We ran band alignment (HSE06, as a correction to r2SCAN+rVV10) on the (001) surface plane of BaB₂Se₆ (Cmce) and found that its HSE06 limiting barrier height for carriers from CdTe is 0.26 eV, its HSE06 valence band offset (hole barrier) from CdTe at the most stable surface is 0.26 eV and its electron injection barrier from CdTe at the most stable face (HSE06) is 0.79 eV.